Computed values

| crystal | case | theory | remark | result |
|---|---|---|---|---|
| SiO$_{2}$(101) (α-cristobalite, single SiOH: 4.9 nm⁻²) | O atom (in C6H20HfN3O3Zr; bonded to H and Zr; accepting an H bond from O) of the adsorbed product of the step Zr-O-H* + Hf(NMe2)4 → Zr-O-Hf(NMe2)3* + HNMe2 (earlier: ZrCl4 binds at O-H and loses Cl as HCl, then H2O replaces the grafted group's Cl with OH, releasing HCl (three times)), adsorbed at a surface density of 0.61 × 10¹⁴ per cm² | HSE06 ΔSCF on r2SCAN+rVV10 geometries | its lab check passed, but had no case like this; the product may have lower forms | binding energy E$_{b}$ of the oxygen 1s level with respect to the vacuum level of the surface without adsorbates (calibrated to one measured line) 537.81 eV; O 1s binding energy shift relative to the substrate peak -0.14 eV |
| gaseous 4-methylamino-3-penten-2-one (Hacnac) | O atom (bonded to C; accepting an H bond from N), isolated gas-phase molecule | RPBE ΔSCF on r2SCAN+rVV10 geometries | - | vacuum-referenced O 1s core-level binding energy calibrated against one experimental peak 535.99 eV; oxygen 1s core-electron binding energy shift (ΔCEBE) from O bonded to 2 H in gaseous H$_{2}$O -3.91 eV |
| orthorhombic-phase Hf$_{0.5}$Zr$_{0.5}$O$_{2}$ layer contacted on both sides by W(001), with oxygen added at 6.0 atoms nm⁻² | O atom (bonded to 2 Zr at 2.10 to 2.33 Å and 2 Hf at 2.15 to 2.20 Å; 4.1 Å into the orthorhombic Hf0.5Zr0.5O2 from the electrode's outer plane that the polarization points towards) in a stack | r2SCAN ΔSCF | atoms' shifts narrowly missed their lab check; one small model of the interface; the stack has a lower, rebuilt form; the oxide's binding energies are probably too high | XPS binding energy of O 1s with respect to the Fermi level, calibrated to a single experimental line 531.05 eV |
| hydroxyl-covered (0001) face of alpha-Al$_{2}$O$_{3}$ bearing 15.3 bridged OH groups per square nanometre | O atom (in C2H6AlO3; bonded to 2 O) of the adsorbed product of the step O-AlMe2* + O3 → O-AlMe(CH2-OOOH)* (earlier: AlMe3 monomer binds at O-H and loses Me as CH4), adsorbed at a surface density of 0.73 × 10¹⁴ per cm² | PBEsol ΔSCF on r2SCAN+rVV10 geometries | its lab check passed, but had no case like this; the product may have lower forms; less sure, as electrons probably drifted into a level that the hole pulls down | binding energy E$_{b}$ of the oxygen 1s level with respect to the vacuum level of the surface without adsorbates (calibrated to one measured line) 538.31 eV; O 1s binding energy shift relative to the substrate peak 3.97 eV |
| bare NiSi(010), in the setting Pnma, whose b is the shortest axis | O atom (bonded to C, and to Si of the surface; O-C 1.27 Å, O-surface Si 1.78 Å) of intact adsorbed W(CO)6, coverage 0.89 per nm² | r2SCAN ΔSCF on r2SCAN+rVV10 geometries | its lab check passed, but had no case like this; the thin slab distorts; the surface is metastable, as it has a lower form; a bond of the surface opens | Fermi-referenced O 1s XPS binding energy calibrated to a single measured peak 532.41 eV |
| 1 ML H(fcc)/Ru(0001) | O atom (in C3H7O; bonded to C, and to 3 Ru of the surface) of reacted acetone (turned into C3H7O (with H from the slab, on Ru)), adsorbed at a surface density of 0.99 × 10¹⁴ per cm² | r2SCAN ΔSCF on r2SCAN+rVV10 geometries | other products may be lower | Fermi-referenced O 1s XPS binding energy calibrated to a single measured peak 531.16 eV |
| bare monoclinic HfO2(-111) | O atom (bonded to Mo) of intact adsorbed MoO2Cl2, coverage 0.76 per nm² | PBEsol ΔSCF on r2SCAN+rVV10 geometries | its lab check passed, but had no case like this | binding energy E$_{b}$ of the oxygen 1s level with respect to the vacuum level of the surface without adsorbates (calibrated to one measured line) 536.22 eV; O 1s binding energy shift relative to the substrate peak 0.57 eV |
| pristine (101) facet of anatase TiO$_{2}$ | surface O atom (bonded to 2 Ti, and to Mo of the adsorbate; 0.3 Å above the adsorbate-free surface's top heavy atom) beside reacted MoOCl4 (split into Cl3MoO (on O and Ti) and Cl (on Ti)), adsorbed at a surface density of 0.86 × 10¹⁴ per cm² | HSE06 ΔSCF on r2SCAN+rVV10 geometries | its lab check passed, but had no case like this; other products may be lower | binding energy E$_{b}$ of the oxygen 1s level with respect to the vacuum level of the surface without adsorbates (calibrated to one measured line) 536.93 eV; O 1s binding energy shift relative to the substrate peak 1.29 eV |
| bare, unpassivated (110) RuAl | O atom (bonded to C and Ti) of intact adsorbed Ti(OMe)4, adsorbed at a surface density of 1.00 × 10¹⁴ per cm² | RPBE ΔSCF on r2SCAN+rVV10 geometries | its lab check passed, but had no case like this | Fermi-referenced O 1s XPS binding energy calibrated to a single measured peak 530.92 eV |
| monoclinic ZrO$_{2}$($\bar{1}$11) hydroxylated to 4.5 bridged OH groups/nm² | surface O atom (bonded to H and Zr, and to Zr of the adsorbate; 0.2 Å above the adsorbate-free surface's top heavy atom) beside the adsorbed product of the step (O)2Zr(NMe2)2* + H2O → (O)2Zr(NMe2)(OH)* + HNMe2 (earlier: Zr(NMe2)4 binds at O-H and loses NMe2 as HNMe2, then the grafted group loses NMe2 as HNMe2 to another O-H), adsorbed at a surface density of 0.75 × 10¹⁴ per cm² | HSE06 ΔSCF on r2SCAN+rVV10 geometries | its lab check passed, but had no case like this; the product may have lower forms | binding energy E$_{b}$ of the oxygen 1s level with respect to the vacuum level of the surface without adsorbates (calibrated to one measured line) 536.12 eV; O 1s binding energy shift relative to the substrate peak 1.49 eV |
| pristine Cu(111) | O atom (bonded to H and O) of intact adsorbed H2O2, adsorbed at a surface density of 1.14 × 10¹⁴ per cm² | r2SCAN ΔSCF on r2SCAN+rVV10 geometries | at best metastable, as a reacted form is lower | Fermi-referenced O 1s XPS binding energy calibrated to a single measured peak 532.06 eV |
| bare W(110) | O atom (bonded to 3 W of the surface; one of 4 alike) of reacted RuO4 (split into Ru (on W) and 4 × O (on W)), coverage 0.88 per nm² | PBEsol ΔSCF on r2SCAN+rVV10 geometries | its lab check passed, but had no case like this; other products may be lower | Fermi-referenced O 1s XPS binding energy calibrated to a single measured peak 530.70 eV |
| (111)-oriented CoSi$_{2}$ with a bare surface ending in the atomic planes Si, Co, Si | O atom (bonded to C and Si, and to Si of the surface; one of 3 alike) of intact adsorbed Si(OEt)4, adsorbed at a surface density of 0.91 × 10¹⁴ per cm² | r2SCAN ΔSCF on r2SCAN+rVV10 geometries | its lab check passed, but had no case like this | Fermi-referenced O 1s XPS binding energy calibrated to a single measured peak 532.67 eV |
| bare Rh(111) | O atom (bonded to C, and to Rh of the surface; accepting an H bond from O) of intact adsorbed hexafluoroacetylacetone (enol), coverage 1.01 per nm² | RPBE ΔSCF on r2SCAN+rVV10 geometries | its lab check passed, but had no case like this | Fermi-referenced O 1s XPS binding energy calibrated to a single measured peak 530.41 eV |
| metal-insulator-metal stack of monoclinic (010) HfO$_{2}$ with (001) TiN electrodes and an additional oxygen dose of 3.7 × 10¹⁴ atoms/cm² | O atom (bonded to 1 Ti at 1.92 Å and 3 Hf at 2.19 to 2.43 Å; bonded to the added Ti; 4.2 Å into the monoclinic HfO2(010) from the electrode's outer plane) at Ti on Hf's site (3.2 Å into the monoclinic HfO2(010) from the electrode's outer plane) in a stack | LAK ΔSCF on r2SCAN geometries | atoms' shifts narrowly missed their lab check; one small model of the interface; the oxide's binding energies are probably too high | XPS binding energy of O 1s with respect to the Fermi level, calibrated to a single experimental line 531.20 eV |
| O-terminated TiN(111) (1 ML of O on the sites of the next N layer, with H on one third of the O atoms) | surface O atom (bonded to 3 Ti; 0.1 Å below the adsorbate-free surface's top heavy atom) beside reacted atomic H (turned into H2 (with H from the slab, with no bond to the surface)), adsorbed at a surface density of 1.08 × 10¹⁴ per cm² | r2SCAN ΔSCF on r2SCAN+rVV10 geometries | its lab check passed, but had no case like this; an idealized termination; other products may be lower | Fermi-referenced O 1s XPS binding energy calibrated to a single measured peak 530.09 eV |